With HSE06, we obtain for LaZnPO (space group P4/nmm, No. 129) a calculated band-gap energy of 1.5 eV. In experiments on LaZnPO (P4/nmm), the band gap is 1.5 eV (approximate).
Calculations on PbS5 (space group P21/m, No. 11) with evGW0 yield a calculated band-gap energy of 0.9 eV.
With HSE06, we obtain for Cr3TcBe (space group R3m, No. 160) a calculated band-gap energy of 0.1 eV.
With r²SCANh, we obtain for Ca5Ta4O15 (space group P-3c1, No. 165) a calculated band-gap energy of 4.8 eV.
With HSE06, we obtain for CaB6O4N4 (space group C2/c) a calculated band-gap energy of 6.1 eV.
Calculations on γ-In2Se3 with HSE06 yield a calculated band-gap energy of 1.9 eV. In experiments on it, the band gap is 1.81 eV (γ).
Calculations on Ag2GeCl6 (space group P-31m) with HSE06 yield a calculated band-gap energy of 1.2 eV.
With HSE06, we obtain for HgZn7Te8 (space group F-43m) a calculated band-gap energy of 1.7 eV.
With HSE06, we obtain for CsW(O2)F5 (space group C2, No. 5) a calculated band-gap energy of 4.3 eV.
Calculations on CsGaTe2 (space group C2/c, No. 15) with r²SCAN+rVV10 yield a calculated band-gap energy of 1.8 eV.
Calculations on TiGeF6 (space group Cc, No. 9) with DD-r²SCANH with spin-orbit coupling yield a calculated band-gap energy of 7.1 eV.
With HSE06, we obtain for Tl2SrPbSi2Te6 (space group P-31c, No. 163) a calculated band-gap energy of 1.3 eV.
Calculations on Sr9As4O3 (space group Cmc21, No. 36) (no spin) with r²SCANh yield a calculated band-gap energy of 2.1 eV.
With HSE06, we obtain for beta-As2Te3 (space group R-3m) a calculated band-gap energy of 0.5 eV. In experiments on As2Te3 (amorphous), the optical gap is 0.87 eV.
With r²SCAN, we obtain for RbKCa2W2Re2O16 (space group P2, No. 3) a calculated band-gap energy of 3.6 eV.
Calculations on Mg11HgAs8 (space group Cc) with HSE06 yield a calculated band-gap energy of 1.6 eV.